Simulation summary

Crystal, System, Method, Remark, Result
Pt at the Σ3 symmetric tilt boundary with (112) boundary plane and [1-10] tilt axis in fcc Rh, "Rh substitutional site, 0.5 Å off the boundary plane, 1 solute/0.71 nm²", DFT (r2SCAN), this method missed its lab check, impurity segregation energy with respect to the substitutional position in bulk Rh (negative = attractive) -0.09 eV
Sn at the coincidence interface of Rh(111) with Ta-terminated WC-type TaN(0001), "one solute atom per 1.00 nm², matched at 16:13 surface cells, rotated by 13.9°, TaN strained by 1.5% and 1.5%", DFT (PBEsol), "not checked against measurements; an idealized interface, with no sites tried inside the TaN", "solute binding energy at the most stable site relative to a substitutional site in bulk Rh, negative if bound -0.28 eV"
Mo at the coincidence heterointerface of Rh(111) on Si-terminated 3C-SiC(111), "one solute per 0.75 nm² of interface, lattice-matched at 4:3 surface cells with a 30° twist, mismatch strain of 0.7% and 0.7% taken up by SiC", RPBE, "not checked against measurements; an idealized interface, with no sites tried inside the SiC", "solute binding energy at the most stable site relative to a substitutional site in bulk Rh, negative if bound -0.08 eV"